* the reaction POF3* → PF3* + O* on Ru(0001): harmonic transition-state theory on r2SCAN+rVV10//rev-vdW-DF2 (remark: the same calculation in rev-vdW-DF2 missed its lab check on barriers) log10 of the forward rate constant in s⁻¹ (200 °C) 12.5, log10 of the forward rate constant in s⁻¹ (300 °C) 12.5, log10 of the forward rate constant in s⁻¹ (400 °C) 12.5, log10 of the backward rate constant in s⁻¹ (300 °C, per site at unit coverages) 1.4, log10 of the reaction probability per collision from the gas (300 °C) 0.0
* cyclo[CH(O)CHCHCHCHCH]_ads → cyclo[CCHCHCH(O)CHCH]_ads + H_ads at the molybdenum (110) surface: harmonic transition-state theory on optB88-vdW//rev-vdW-DF2 (remark: the same calculation in rev-vdW-DF2 missed its lab check on barriers) log10 of the forward rate constant in s⁻¹ (200 °C) 3.3, log10 of the forward rate constant in s⁻¹ (300 °C) 5.1, log10 of the forward rate constant in s⁻¹ (400 °C) 6.3, log10 of the backward rate constant in s⁻¹ (300 °C, per site at unit coverages) 4.8
* surface reaction CH3C(O)O(ads) + O(ads) → CH2C(O)O(ads) + OH(ads) on Rh(111): harmonic transition-state theory on RPBE//rev-vdW-DF2 log10 of the forward rate constant in s⁻¹ (200 °C, per site at unit coverages) -8.7, log10 of the forward rate constant in s⁻¹ (300 °C, per site at unit coverages) -5.1, log10 of the forward rate constant in s⁻¹ (400 °C, per site at unit coverages) -2.5, log10 of the backward rate constant in s⁻¹ (300 °C, per site at unit coverages) 5.0